DFT (PBEsol) predicts that Ba3PtO4 (space group I4/mmm) (remark: without LO-TO splitting) has a highest-frequency Γ mode without LO–TO splitting of 631 1/cm.
MACE-MPA-0 (machine-learned potential) gives Al3Si2N3O4 (space group I-4m2) (remark: without LO-TO splitting) a highest-frequency Γ mode without LO–TO splitting of 957 1/cm.
PET-OMat-S (machine-learned potential) gives BaIn4GeSi2 (space group P4/mmm) (remark: doubtful: it relaxed to a cell whose proportions differ from the given one's by over 8%; without LO-TO splitting) a highest-frequency Γ mode without LO–TO splitting of 293 1/cm.
DFT (PBEsol) gives Lu4PAsBiSb (space group P2/m) (on the lattice of Sc4PAsBiSb) (remark: without LO-TO splitting) a highest-frequency Γ mode without LO–TO splitting of 316 1/cm.
r2SCAN meta-GGA predicts that ordered Si0.125Ge0.875 (space group P-4m2) (remark: without LO-TO splitting) has a highest-frequency Γ mode without LO–TO splitting of 399 1/cm.
r2SCAN meta-GGA predicts that SrScInSnO6 (space group R3) (remark: without LO-TO splitting) has a highest-frequency Γ mode without LO–TO splitting of 664 1/cm.
optB88-vdW gives Fe4HfSi3 (iron hafnium silicide) (space group P4/mmm) (-3% biaxial strain in the (001) plane) (remark: without LO-TO splitting) a highest-frequency Γ mode without LO–TO splitting of 418 1/cm.
HSE06 hybrid DFT gives Cu3Al intermetallic (space group I4/mmm) (on the lattice of Co3Al) (remark: without LO-TO splitting) a highest-frequency Γ mode without LO–TO splitting of 304 1/cm.